First-principles data

free-standing wurtzite (P6_3mc) AlN(10-10) slab with 6 cation layers, at -2% biaxial strain, bare by r2SCAN+rVV10 (remark: not checked against measurements) => mean surface M–(μ_3-N) bond distance 1.80 Å, Bader partial charge averaged over surface nitrogen atoms bridging 3 cations -2.33 e, mean surface M–(μ_4-N) bond distance 1.86 Å, Bader partial charge averaged over surface nitrogen atoms bridging 4 cations -2.43 e